{"formula": "clean m-ZrO2(-111)", "case": "surface O atom (bonded to Zr, and to Si of the adsorbate; 0.7 Å above the adsorbate-free surface's top heavy atom) beside the adsorbed product of the step SiCl3* → SiCl2* + Cl* (earlier: Si2Cl6 dissociates at its bond to SiCl3; SiCl3 = trichlorosilyl), coverage 0.75 × 10¹⁴ cm⁻²", "xc": "r2SCAN+rVV10", "remark": "the product may have lower forms", "bond distance R(O–Zr) [Å]": 2.06, "surface–adsorbate O–Si bond length [Å]": 1.59}